Calculated properties

1. Rb2CoNi2S4 [Fmmm, orthorhombic], V(Co)⁰ defect, supercell size: 36 atoms, reference: pure elements: r2SCAN+rVV10 formation energy E_f 1.7 eV